SevenNet-0+D3(BJ) (machine-learned potential) predicts that zinc gallium oxide spinel (+3% uniaxial strain along [110], other dimensions held) has an E$_{strained}$ − E$_{unstrained}$ of 7.918 meV atom⁻¹ and a longitudinal stress in uniaxial tension (+) or compression (−) of 7.762 GPa.
GFN1-xTB (tight binding) gives SnGe in P-6m2 (+0.75% uniaxial strain along [0001]) an E$_{strained}$ − E$_{unstrained}$ of 0.476 meV atom⁻¹ and a longitudinal stress in uniaxial tension (+) or compression (−) of 0.697 GPa.
PET-OMat-S (machine-learned potential) gives Zr$_{2}$Co$_{2}$Ag in Immm (-0.75% biaxial strain in the (001) plane) an E$_{strained}$ − E$_{unstrained}$ of 1.145 meV atom⁻¹ and an average in-plane normal stress (+ tensile, − compressive) of -1.483 GPa.
rVV10 gives HfS$_{3}$ (hafnium trisulphide) in P2$_{1}$/m (+3% uniaxial strain along [010]) an E$_{strained}$ − E$_{unstrained}$ of 7.821 meV atom⁻¹ and a longitudinal stress in uniaxial tension (+) or compression (−) of 3.911 GPa.
r2SCAN+rVV10 predicts that rock-salt yttrium(III) nitride in Fm$\bar{3}$m (+1.2% shear strain between [001] and [110]) has an E$_{strained}$ − E$_{unstrained}$ of 0.862 meV atom⁻¹ and a τ$_{shear}$ of 1.579 GPa.
GGA-PBEsol predicts that zinc-blende ZnSe in F-43m (+0.75% uniaxial strain along [110]) has an E$_{strained}$ − E$_{unstrained}$ of 0.306 meV atom⁻¹ and a longitudinal stress in uniaxial tension (+) or compression (−) of 0.585 GPa.
HSE gives chalcopyrite AgTlSe$_{2}$ in I$\bar{4}$2d (-2.25% biaxial strain in the (100) plane, other dimensions held) an E$_{strained}$ − E$_{unstrained}$ of 9.339 meV atom⁻¹ and an average in-plane normal stress (+ tensile, − compressive) of -2.394 GPa.
r2SCAN+SOC gives BaAsF in Cmcm (+2% biaxial strain in the (001) plane) an E$_{strained}$ − E$_{unstrained}$ of 5.905 meV atom⁻¹ and an average in-plane normal stress (+ tensile, − compressive) of 1.905 GPa.
DFT-LDA predicts that BaAgSeF in P4/nmm (+3% uniaxial strain along [100]) has an E$_{strained}$ − E$_{unstrained}$ of 4.296 meV atom⁻¹ and a longitudinal stress in uniaxial tension (+) or compression (−) of 2.280 GPa.
PET-OMAD-S (machine-learned potential) gives wurtzite GaAs in P63mc (-0.5% biaxial strain in the (11-20) plane) an E$_{strained}$ − E$_{unstrained}$ of 0.417 meV atom⁻¹ and an average in-plane normal stress (+ tensile, − compressive) of -0.626 GPa.
HSE gives V$_{2}$Ru$_{3}$Zn in P4/mmm (-0.8% uniaxial strain along [001]) an E$_{strained}$ − E$_{unstrained}$ of 0.809 meV atom⁻¹ and a longitudinal stress in uniaxial tension (+) or compression (−) of -2.326 GPa.
GGA-PBEsol gives ε-Bi2O3 in Pccn (+1.5% biaxial strain in the (100) plane) an E$_{strained}$ − E$_{unstrained}$ of 2.180 meV atom⁻¹ and an average in-plane normal stress (+ tensile, − compressive) of 1.299 GPa.
PET-OMAD-S (machine-learned potential) predicts that AlSiP in P3m1 (-4.5% uniaxial strain along [0001], other dimensions held) has an E$_{strained}$ − E$_{unstrained}$ of 21.49 meV atom⁻¹ and a longitudinal stress in uniaxial tension (+) or compression (−) of -7.635 GPa.
r²SCAN predicts that ZrCoAs in F$\bar{4}$3m (-2.4% biaxial strain in the (001) plane) has an E$_{strained}$ − E$_{unstrained}$ of 20.87 meV atom⁻¹ and an average in-plane normal stress (+ tensile, − compressive) of -8.779 GPa.
GGA-PBEsol predicts that α-divanadium pentoxide (+4.5% uniaxial strain along [010]) has an E$_{strained}$ − E$_{unstrained}$ of 8.418 meV atom⁻¹ and a longitudinal stress in uniaxial tension (+) or compression (−) of 4.935 GPa.
GGA-PBEsol predicts that ordered Sr$_{0.25}$Ca$_{0.75}$Te$_{0.5}$S$_{0.5}$ in Cmmm (+1.5% biaxial strain in the (001) plane, other dimensions held) has an E$_{strained}$ − E$_{unstrained}$ of 4.217 meV atom⁻¹ and an average in-plane normal stress (+ tensile, − compressive) of 1.550 GPa.
DFT-LDA predicts that ordered Mg$_{0.25}$Zn$_{0.75}$Se$_{0.5}$Te$_{0.5}$ in P3m1 (-3.6% biaxial strain in the (0001) plane) has an E$_{strained}$ − E$_{unstrained}$ of 25.02 meV atom⁻¹ and an average in-plane normal stress (+ tensile, − compressive) of -4.324 GPa.
r2SCAN-L predicts that 2H-carborundum (+2.4% biaxial strain in the (11-20) plane, other dimensions held) has an E$_{strained}$ − E$_{unstrained}$ of 20.11 meV atom⁻¹ and an average in-plane normal stress (+ tensile, − compressive) of 12.72 GPa.
SevenNet-l3i5 (machine-learned potential) predicts that fluorite-type PtAl2 in Fm-3m (+2.4% uniaxial strain along [111], other dimensions held) has an E$_{strained}$ − E$_{unstrained}$ of 4.555 meV atom⁻¹ and a longitudinal stress in uniaxial tension (+) or compression (−) of 3.392 GPa.
GGA-PBEsol predicts that K2TeBr4I2 in I4/m (-1.5% biaxial strain in the (001) plane) has an E$_{strained}$ − E$_{unstrained}$ of 0.757 meV atom⁻¹ and an average in-plane normal stress (+ tensile, − compressive) of -0.241 GPa.
MACE-MPA-0 (machine-learned potential) gives CsAlS2 in C2/c (+0.8% uniaxial strain along [010]) an E$_{strained}$ − E$_{unstrained}$ of 0.095 meV atom⁻¹ and a longitudinal stress in uniaxial tension (+) or compression (−) of 0.118 GPa.
WC gives SnGeSi4 in I-4m2 (+2.4% shear strain between [110] and [001]) an E$_{strained}$ − E$_{unstrained}$ of 2.461 meV atom⁻¹ and a τ$_{shear}$ of 1.421 GPa.
r²SCAN predicts that ordered InP$_{0.8}$Sb$_{0.2}$ in I$\bar{4}$m2 (-3% biaxial strain in the (001) plane, other dimensions held) has an E$_{strained}$ − E$_{unstrained}$ of 22.97 meV atom⁻¹ and an average in-plane normal stress (+ tensile, − compressive) of -4.771 GPa.
PET-MAD-S 1.6 (machine-learned potential) gives KLi$_{2}$F$_{3}$ in Immm (-0.8% biaxial strain in the (010) plane) an E$_{strained}$ − E$_{unstrained}$ of 0.425 meV atom⁻¹ and an average in-plane normal stress (+ tensile, − compressive) of -0.746 GPa.
PET-OMAD-S (machine-learned potential) predicts that AlBN$_{2}$ in Pmn2$_{1}$ (+1% biaxial strain in the (100) plane) has an E$_{strained}$ − E$_{unstrained}$ of 3.068 meV atom⁻¹ and an average in-plane normal stress (+ tensile, − compressive) of 6.074 GPa.
r2SCAN+D3(BJ) gives GaSnSe$_{3}$ in P$\bar{3}$1m (+1.5% biaxial strain in the (0001) plane) an E$_{strained}$ − E$_{unstrained}$ of 5.002 meV atom⁻¹ and an average in-plane normal stress (+ tensile, − compressive) of 1.982 GPa.
r²SCAN gives AlBNP in P3m1 (-3% uniaxial strain along [1-100]) an E$_{strained}$ − E$_{unstrained}$ of 12.39 meV atom⁻¹ and a longitudinal stress in uniaxial tension (+) or compression (−) of -11.42 GPa.
r²SCAN gives InAl$_{2}$N$_{3}$ in Imm2 (+1.2% biaxial strain in the (001) plane) an E$_{strained}$ − E$_{unstrained}$ of 2.437 meV atom⁻¹ and an average in-plane normal stress (+ tensile, − compressive) of 2.822 GPa.
PET-MAD-S 1.6 (machine-learned potential) gives ordered Ga$_{0.2}$Al$_{0.8}$As$_{0.2}$Sb$_{0.8}$ in R3m (+3% biaxial strain in the (0001) plane) an E$_{strained}$ − E$_{unstrained}$ of 16.83 meV atom⁻¹ and an average in-plane normal stress (+ tensile, − compressive) of 3.081 GPa.
PET-MAD-S 1.6 (machine-learned potential) predicts that TaPt$_{2}$ in Cmcm (+4.5% shear strain between [001] and [100]) has an E$_{strained}$ − E$_{unstrained}$ of 10.84 meV atom⁻¹ and a τ$_{shear}$ of 4.776 GPa.
PET-OMAD-S+D3(BJ) (machine-learned potential) predicts that ordered KCuSe$_{0.25}$S$_{0.75}$ in Imm2 (+2.4% biaxial strain in the (010) plane, other dimensions held) has an E$_{strained}$ − E$_{unstrained}$ of 12.28 meV atom⁻¹ and an average in-plane normal stress (+ tensile, − compressive) of 3.775 GPa.
GGA-PBEsol predicts that MgGa2HfO6 in R3 (+2.4% uniaxial strain along [11-20]) has an E$_{strained}$ − E$_{unstrained}$ of 4.120 meV atom⁻¹ and a longitudinal stress in uniaxial tension (+) or compression (−) of 5.316 GPa.